When VZnAlGa (Pmm2) (superlattice period 4 + 4) is calculated with MS-PBEl (remark: doubtful: it includes the strain energy of another functional's geometry), the formation enthalpy is -0.2 eV/atom.